Formula, Symmetry, Theory, Result
tetragonal Pd₃Ag(112) slab, "I4/mmm, #139", r²SCAN, E_vac − EF 4.80 eV
tetragonal Mn₂Ga₅(100) slab, "P4/mbm, #127", RPBE, E_ads(H) from RPBE -0.17 eV
hexagonal SmCuIn, "P-62m, #189", r²SCAN, volumetric mass density 8.37 g/cm³; formation energy with respect to competing phases -24 meV atom⁻¹; density of states at the Fermi level 0.50 per eV per atom
Ta3SiTe6, Pnma, r²SCAN+rVV10, γ (most stable face and termination) 0.19 J/m2; work function Φ for the most stable facet and termination 4.81 eV